DFT results

optB88-vdW//rev-vdW-DF2 gives the reaction Ru(PhEt)(chd)* → Ru(cyclo[C(CHCH3)CHCHCHCHCH])(chd)* + H* on Ru(0001) precovered with 10.1 H per nm² (1.59 nm² cell, PhEt: ethylbenzene, chd: 1,3-cyclohexadiene) (remark: the same calculation in rev-vdW-DF2 missed its lab check on clean surfaces' barriers; the search may have missed a lower arrangement of the layer; any barrier to entering the layer is left out) an apparent activation barrier, referenced to the gas-phase reactant of -1.10 eV. r2SCAN+rVV10//rev-vdW-DF2 gives the reaction Ir(MeCp)(chd)* → Ir(cyclo[C(CH2)CHCHCHCH])(chd)* + H* on Ir(111) precovered with 3.7 NH per nm² (1.61 nm² cell, chd: 1,3-cyclohexadiene) (remark: the same calculation in rev-vdW-DF2 missed its lab check on clean surfaces' barriers; the search may have missed a lower arrangement of the layer; any barrier to entering the layer is left out) an apparent activation barrier, referenced to the gas-phase reactant of -0.14 eV. RPBE//rev-vdW-DF2 gives the surface reaction SiHBr3_ads → SiBr3_ads + H_ads on single-crystal Mo(321) (remark: it probably has a faster way to split; only an estimate, as no saddle converged; a reactant or product has no intact minimum) an apparent activation barrier, referenced to the gas-phase reactant of -0.01 eV. RPBE//rev-vdW-DF2 predicts that the elementary reaction MoOCl4* → MoOCl3* + Cl* on Si-terminated MoSi2(112) (tetragonal phase) at a preadsorbed Si coverage of 16.9 nm⁻² (slab area 1.24 × 10⁻¹⁴ cm² per cell) (remark: the layer has a lower arrangement that the search missed; the saddle has no imaginary mode on a rigid slab; the surface itself rearranges; counts from the reactant's rearranged layer; the saddle is mainly another motion than the bond's breaking) has an apparent activation barrier, referenced to the gas-phase reactant of -0.99 eV and a change in apparent activation energy relative to the clean surface, both measured from the gas phase of 0.49 eV. RPBE//rev-vdW-DF2 gives N2H4* → 2 NH2* on Cl-precovered Rh(111) (6.0 Cl/nm²) (slab area 1.01 × 10⁻¹⁴ cm² per cell) (remark: the barrier may be too low, as DFT didn't follow the whole path; any barrier to entering the layer is left out) an apparent activation barrier, referenced to the gas-phase reactant of 0.05 eV. rev-vdW-DF2 predicts that the surface reaction AlH(CH3)2(a) → AlH(CH3)(a) + CH3(a) on Al-terminated θ-CuAl2(001) in the presence of preadsorbed Cu (21.9 atoms nm⁻²) (slab area 1.46 × 10⁻¹⁴ cm² per cell) (remark: this method missed its lab check on clean surfaces' barriers; the layer has a lower arrangement that the search missed; the surface itself rearranges; counts from the reactant's rearranged layer; the top may be too high, as its layer is in a higher form than the reactant's; the layer is metastable) has an apparent activation barrier, referenced to the gas-phase reactant of -1.80 eV and a change in apparent activation energy relative to the clean surface, both measured from the gas phase of -0.44 eV.